Q: What does TM give for TiAl3 [I4/mmm]?
A: The density of states within about 0.4 eV of the Fermi level is 0.376 states/eV per atom.

Task: estimate the r²SCAN result for the (100) surface of Ag2AlF5 [Immm] (9.2 Å film).
Answer: ionization potential 6.31 eV

Task: estimate the LDA result for the (110) surface of RuPtP [F-43m] (3.9 Å film).
Answer: theoretical band gap 0.00 eV

Task: estimate the LDA result for a sulfur dopant on an iodine site in TaCs2I6 [Fm-3m] (1 in 24).
Answer: density of states within about 0.4 eV of the Fermi level 0.646 states/eV per atom

Q: What does GGA-PBEsol give for a neutral indium-on-platinum antisite (site 3 of 3) in In2Pt8P [P4/mmm] (33-atom cell, from the pure elements)?
A: The formation energy is 0.66 eV.

Q: What does r²SCAN give for Zn3Pt2Pd2Mn [Pmmm]?
A: The formation energy is -0.62 eV per atom.

Q: What does HISS give for the (110) surface of MgPtAgGa [F-43m] (11.1 Å film) (remark: doubtful: it includes the strain energy of another functional's geometry)?
A: The surface energy is 0.94 J/m².

Q: What does HISS give for Na2KBO3 [Pmmn]?
A: The theoretical widest gap near the Fermi level is 5.627 eV and the theoretical gap between filled and empty levels is 5.627 eV.

Task: estimate the GGA-PBEsol result for Y5AgSe2S2 [C2/m].
Answer: density of states within about 0.4 eV of the Fermi level 0.495 states/eV per atom and energy of mixing from Y5AgSe4 and Y5AgS4 in the C2/m structure 2.289 meV/atom

Task: estimate the B3PW91 result for WYN3 [Cmcm].
Answer: theoretical widest gap near the Fermi level 2.487 eV and theoretical gap between filled and empty levels 2.487 eV

Q: What does HSEsol give for the (010) facet of ZnHgS2 [Pmc21] (20.7 Å film)?
A: The theoretical band gap is 1.75 eV.

Q: What does HSE12s give for the (110) facet of Hf4CN3 [P4/mmm] (6.8 Å film)?
A: The theoretical band gap is 0.00 eV.

Q: What does GGA-PBEsol give for a phosphorus dopant on an oxygen site in BiCuO2 [Immm] (1 in 16) (remark: doubtful: the moment doesn't fit the electron count, so bands are partly filled on this k-mesh)?
A: The net spin moment of the cell is 0.556 μB and the largest spin moment on one atom is 0.102 μB.

Q: What does HISS+SOC give for antimony phosphide [P-1]?
A: The theoretical band gap is 0.00 eV.

Q: What does r²SCAN give for the (110) facet of Ga2Zn4Y [Cmmm] (7.7 Å film)?
A: The density of states within about 0.2 eV of the Fermi level is 0.336 states/eV per atom.

Q: What does HSE give for the (010) facet of Sn2PtLa2 [C2/m] (7.0 Å film)?
A: The theoretical band gap is 0.00 eV.